DFT results

Compound	System	Method	Remark	Result
amorphous SiO₂ with 4.1 OH per 100 Å² of surface	reaction O-H* + HfCl4 → O-HfCl3* + HCl at a full inhibitor layer of trimethoxy(phenyl)silane (bound by SiPh(OMe)3 + H* → SiC8H11O2* + CH4O; 2.1 per nm²), 1.45 nm² cell	r²SCAN+rVV10	one patch of a glass that a learned potential made; the slab has a lower form	qB(reacting Hf, TS) from Bader charge analysis 2.56 e; qB(reacting Cl, TS) from Bader charge analysis -0.51 e
amorphous HfO2 with 6.7 OH per nm²	reaction RuCp2 → Ru(C5H5)* + C5H5* (RuCp2 = bis(cyclopentadienyl)ruthenium), 1.19 nm² cell	r²SCAN+rVV10	crowded by its periodic images; one patch of a glass that a learned potential made; the saddle covers only part of the step; the saddle may be that of another motion	qB(reacting Hf, TS) from Bader charge analysis 2.68 e; qB(reacting O, TS) from Bader charge analysis -1.23 e; qB(reacting Ru, TS) from Bader charge analysis 0.82 e